Cd3Hg2ZnSe6 (space group P3m1) was studied in MACE-MPA-0 (machine-learned potential), where its bulk modulus equals 41 GPa. ordered In0.875Al0.125N (space group Amm2) was studied in GGA-PBEsol, where its bulk modulus equals 142 GPa. Within r²SCAN, V3Ga3Al2 (space group Pmmm) is found to have a bulk modulus of 143 GPa. Ca2Ni2Cu (space group Immm) was studied in r²SCAN, where its bulk modulus equals 69 GPa. Within PET-OMat-S (machine-learned potential), Ti2Al3Ru3 (space group R-3m) is found to have a bulk modulus of 153 GPa. La4ScSbSe2 (space group P2/m) was studied in SevenNet-l3i5 (machine-learned potential) (remark: doubtful: it relaxed to a cell whose proportions differ from the given one's by over 8%), where its bulk modulus equals 41 GPa. La6GdSe8 (space group Fm-3m) was studied in GGA-PBEsol, where its bulk modulus equals 65 GPa. CsAuHgTe2 (space group Cmme) was studied in r²SCAN, where its bulk modulus equals 16 GPa. Within MACE-MPA-0 (machine-learned potential), PbSbAsO6 (space group P312) is found to have a bulk modulus of 99 GPa. NaLiZnS2 (space group Cm) (constrained to the NaLiMnS2 lattice) was studied in HSE06, where its bulk modulus equals 34 GPa. Within r²SCAN, SnSTe (space group F-43m) (constrained to the ReSTe lattice) is found to have a bulk modulus of 122 GPa. Mg2CoAl (space group P63/mmc) (constrained to the Mg2PtAl lattice) was studied in GGA-PBEsol, where its bulk modulus equals 58 GPa.